Calculated properties

| Compound | Symmetry | System | Theory | Lattice constant a [Å] | Lattice constant c [Å] | Density [g/cm³] | Mean distance to the nearest neighbour [Å] | Shortest distance from As to its first shell of neighbours [Å] | Longest distance from As to its first shell of neighbours [Å] |
|---|---|---|---|---|---|---|---|---|---|
| rhombohedral ordered GaP0.4As0.6 | R3m | -4.5% biaxial strain in the (0001) plane | PBEsol | 3.762 | 49.31 | 5.238 | 2.345 | 2.365 | 2.437 |